gaseous VCpF⁺ (triplet, cation of: (cyclopentadienyl)fluorovanadium) was studied in r2SCAN-D4//ωB97X-D3(BJ) (remark: the singlet is spin-contaminated, so the true gap is probably about twice this), where its electronic energy of the singlet relative to the triplet equals 0.13 eV.